Simulation summary

Crystal, Symmetry, Case, Functional, Remark, Result
rhombohedral MnO₃Si, R3̄, "biaxial ε∥ = +1.6%, (0001) plane", OFR2, -, net spin moment 0.00 μB per atom
trigonal H₂O₆Sb₂Zr, P3̄m1, -, r2SCAN+D3(BJ), -, average electron effective mass 0.70 m_0
monoclinic ordered Ga₀.₅Al₀.₅P₀.₇₅Sb₀.₂₅, C2, -, optB88-vdW, doubtful: it includes the strain energy of another functional's geometry, formation enthalpy -0.45 eV per atom
Rb2SeBr4, I4/mmm, +2% biaxial strain in the (110) plane, DFT-r2SCAN, -, relative change in the (110) interplanar spacing -1.527 %
tetragonal CuHfZn₆, P4/mmm, -, DFT (LDA), -, D(E) averaged from about 0.2 eV below to about 0.2 eV above EF 0.281 states/eV per atom
tetragonal CdN₂Si, I4̄2d, under an applied pressure of 15 GPa, DFT-r2SCAN, -, cell parameter a 4.719 angstrom; c lattice constant 7.893 angstrom; ρ_calc 6.367 g/cm3; average nearest-neighbor distance ⟨dNN⟩ 1.841 angstrom; minimum first-shell distance around N 1.715 angstrom; longest N bond length in the first coordination shell 1.715 angstrom
rutile IrO₂, -, -, HISS, -, D(E) averaged from about 0.4 eV below to about 0.4 eV above EF 0.368 states/eV per atom
hexagonal Mo₂NiRu₃, P6̄m2, -, DFT-HSE06, -, polycrystalline shear wave velocity 3.122 km/s; Debye temperature (elastic) 433.2 K